First-principles data

ordered Ga0.5Al0.5Sb [P-4m2], (1 0 0) face, d_slab = 19.6 Å by PBE+D3 → computed smallest direct gap 0.734 eV
ordered SnS0.5Se0.5 [Pmn2_1], (1 0 0) face, d_slab = 4.1 Å by PBEsol → computed smallest direct gap 1.030 eV